First-principles data

Q: What does PBE+D3(BJ) give for the (11-20) surface of Ga2NP (P3m1) (7.0 Å thin film)?
A: The EA is 4.18 eV.

Task: estimate the LDA result for the (110) surface of diamond (C) (d_slab = 6.3 Å, hydrogen termination).
Answer: EA 0.59 eV

Q: What does LDA give for the (110) surface of AgCuAl2 (Pmmm) (10.2 Å film)?
A: The electron work function is 4.48 eV.

Task: estimate the GGA-PBEsol result for ordered Hf0.5Ti0.5O2 (P-421m).
Answer: length of lattice vector a 4.703 Å and c lattice constant 6.149 Å